BiSb₃Te₆(100) surface [Imm2, No. 44], thickness t = 4.3 Å by HISS (remark: doubtful) → density of states within about 0.2 eV of the Fermi energy 0.307 states/eV per atom
TaPd₉Sb₂ [P4/mmm, No. 123], neutral Sb vacancy, supercell size: 24 atoms, reference: pure elements by r²SCAN → formation enthalpy 1.5 eV
Y2Pd6B [Fm-3m], neutral B vacancy, 36-atom cell, from the pure elements by r²SCAN → formation enthalpy -0.6 eV
theta-Al₂O₃ by B3LYP → theoretical widest gap in the density of states around EF 7.072 eV, theoretical gap between the highest occupied and lowest unoccupied levels 7.072 eV [lab value: band gap = 7.4 eV (θ)]
Fe6AlGaSi4 [P6/mmm] by PBEsol → formation energy -0.4 eV atom⁻¹
α-Sr₂VO₄ [I4/mmm, No. 139] by MS-B86bl → density of states within about 0.4 eV of the Fermi energy 0.265 states/eV per atom, electron spin polarization in an energy window around EF 94.44 %, largest on-site spin moment 0.998 μ_B
Si₃CGe₂ [P3m1, No. 156], substitutional As impurity at the Ge site (site 1 of 2), 1 out of 8 by PBEsol → substitutional energy -0.1 eV
AgBSe₂, 2D sheet by HSE06 → theoretical widest gap in the density of states around EF 2.432 eV, theoretical gap between the highest occupied and lowest unoccupied levels 2.432 eV
Pt₂SSe₂Te [Pm, No. 6], neutral Se vacancy (site 4 of 4), supercell of 24 atoms by HSE06+D3(BJ) → density of states within about 0.4 eV of the Fermi energy 0.239 states/eV per atom
CuZn₃Ga(110) surface [Cmcm, No. 63], thickness t = 8.1 Å by PBEsol → surface energy σ 1.1 J/m2
VCuGa₂ [P4/mmm, No. 123], substitutional Pd impurity at the Cu site, 1 out of 8 by PBEsol → density of states within about 0.4 eV of the Fermi energy 0.459 states/eV per atom
KLiZnTe2 [C2/m], (100) surface, 12.0 Å film by HSE06 → theoretical smallest direct gap 2.375 eV
rock-salt InN [Fm-3m, No. 225], substitutional Mg impurity at the In site, 25% Mg doping by PBEsol → density of states within about 0.4 eV of the Fermi energy 0.515 states/eV per atom
Y₂Se₃(001) surface [Fddd, No. 70], thickness t = 18.1 Å by HISS → EA 3.3 eV
Y2Pt6Si [R-3m], (0001) surface, 5.8 Å film by r²SCAN → mean nearest-neighbour distance 2.499 Å, slab thickness between the outermost nuclei 3.386 Å, shortest interatomic contact 2.372 Å
ilmenite-type ZnSiO3 [R-3], (11-20) surface, 4.8 Å film by r²SCAN → EA 3.8 eV